Computed values

With DFT (LDA), we obtain for In2SbAs (P-4m2) (remark: doubtful: it includes the strain energy of another functional's geometry) an energy of mixing from InSb and InAs in the F-43m structure of 21.32 meV/atom.